DFT results

K3SiBr7 [P4/mbm] was studied in PBEsol (remark: doubtful), where its hole effective mass mh* harmonically averaged over directions equals 1.129 mₑ. Within optB88-vdW, wurtzite LiBr [P63mc] (at 3 GPa) is found to have a hole effective mass mh* harmonically averaged over directions of 0.979 mₑ. ScB6As7 [R3] was studied in GFN1-xTB (tight binding), where its hole effective mass mh* harmonically averaged over directions equals 0.330 mₑ, its G_Hill equals 62.82 GPa, its VRH Young's modulus equals 165.1 GPa, its single-crystal elastic constant C11 equals 222.1 GPa and its single-crystal elastic constant C12 equals 85.32 GPa. BaCaBiBr [R-3m] (in the unit cell of BaCaSbBr) was studied in LAK, where its hole effective mass mh* harmonically averaged over directions equals 1.364 mₑ. CsSbTe2 [R3m] (+3.6% shear strain between [0001] and [11-20]) was studied in TASK (remark: doubtful), where its hole effective mass mh* harmonically averaged over directions equals 1.466 mₑ. Within LDA, Cs2N3I [P4/mbm] (remark: doubtful) is found to have a hole effective mass mh* harmonically averaged over directions of 1.358 mₑ. Within rev-vdW-DF2, PtSnSe3 [C2/m] is found to have a hole effective mass mh* harmonically averaged over directions of 1.297 mₑ. C8H26Al2N4 [P-1] ((001) plane strained biaxially by +2%) was studied in r²SCAN+D3(BJ), where its hole effective mass mh* harmonically averaged over directions equals 3.191 mₑ, its strain energy equals 0.313 meV per atom and its mean in-plane stress σ∥ (positive = tensile) equals 0.340 GPa. Within r²SCAN, BaTi2O5 [C2/m] (P = 8 GPa) is found to have a hole effective mass mh* harmonically averaged over directions of 2.674 mₑ. Within mBEEF, Sr2B2O5 [Immm] is found to have a hole effective mass mh* harmonically averaged over directions of 1.796 mₑ. Li2SrO2 [P-3m1] was studied in r²SCAN, where its hole effective mass mh* harmonically averaged over directions equals 1.124 mₑ. Within PBEsol, Ca2SnO4 [Pbam] (+3% biaxial strain in the (010) plane) is found to have a hole effective mass mh* harmonically averaged over directions of 1.941 mₑ, a strain energy of 14.49 meV per atom and a mean in-plane stress σ∥ (positive = tensile) of 5.869 GPa. In4Ga2Se5S [P3m1] (+2.4% [1-100] uniaxial strain) was studied in r²SCAN+D3(BJ), where its hole effective mass mh* harmonically averaged over directions equals 0.233 mₑ, its strain energy equals 3.293 meV per atom and its longitudinal stress in uniaxial tension (+) or compression (−) equals 1.643 GPa. AgHS [Aem2] was studied in PBEsol+D3(BJ), where its hole effective mass mh* harmonically averaged over directions equals 0.498 mₑ. MgZrRhIn [F-43m] was studied in rev-vdW-DF2+SOC, where its hole effective mass mh* harmonically averaged over directions equals 0.780 mₑ. Within r²SCAN+rVV10, ZnGaAlS4 [I-4] ((001) plane strained biaxially by +2.4%) is found to have a hole effective mass mh* harmonically averaged over directions of 0.605 mₑ.